Computed values

Compound  Functional  Remark  Common logarithm of the rate constant of the forward reaction in s⁻¹ per site, at 200 °C and unit coverages  Common logarithm of the rate constant of the forward reaction in s⁻¹ per site, at 300 °C and unit coverages  Common logarithm of the rate constant of the forward reaction in s⁻¹ per site, at 400 °C and unit coverages
reaction of adsorbed cyclo[C(C(C)(CH2))CCHC(CH2)CHCH] with adsorbed O to adsorbed cyclo[C(C(C)(CH2))CCC(CH2)CHCH] and OH on Ru(10-15)  harmonic transition-state theory on rev-vdW-DF2  this method missed its lab check on barriers; a lower minimum lies just before the saddle  -0.9  1.6  3.4